DFT results

* MoNbS3Se (#8), free-standing 2D crystal, 1L: rVV10 electron affinity 5.83 eV
* Pb2SrTe3 (#164), (10-10) surface, 11.9-Å-thick slab: LDA electron affinity 4.24 eV
* YSeF (P63/mmc), (10-10) surface, 10.5 Å film: vdW-DF-cx electron affinity 4.13 eV
* I6Li2Se (#148), free-standing 2D crystal, 3 layers thick: r²SCAN+D3(BJ) electron affinity 4.74 eV
* GaIn7S3Se5 (#6), free-standing 2D crystal, 1L: r²SCAN+D3(BJ) (remark: doubtful) electron affinity 4.17 eV
* AlGaN2 (#33), (010) surface, 12.6-Å-thick slab: HSE06 electron affinity 2.77 eV
* InNOZn (#26), (010) surface, 17.4-Å-thick slab: HISS+SOC electron affinity 4.90 eV
* MgCdTe2 (R3m), (11-20) surface, 11.4 Å film: HSE12 electron affinity 3.32 eV
* O2SrZn (#62), (100) surface, 5.8-Å-thick slab: LDA (remark: doubtful: the cells may differ in a second way, such as a distortion that only some of them made, so their differences needn't come from the stated change) electron affinity 3.21 eV
* HgS3Se2Zn4 (#44), (010) surface, 7.9-Å-thick slab: HISS+SOC electron affinity 3.75 eV
* Cl3Co (#162), free-standing 2D crystal, 1L: HSE06 electron affinity 4.77 eV
* AsOYZn (#166), (11-20) surface, 5.9-Å-thick slab: r²SCAN+D3(BJ)-ATM electron affinity 2.94 eV